hydroxylated (101) face of α-cristobalite SiO2 with 4.9 OH nm⁻² present as single silanols, band of the Si-O stretch of O bonded to Hf and Si (mixed with the Hf-O stretch of O bonded to Hf and Si; one mode per cell) at the reacting site after the step O-HfCl3* + H2O2 → O-HfCl2(OOH)* + HCl (earlier: HfCl4 binds at O-H and loses Cl as HCl), cell covering 1.6 square nanometres | r2SCAN+rVV10 (remark: not checked against measurements; the product may have lower forms) | infrared intensity per cell for polarization perpendicular to the surface 350 km/mol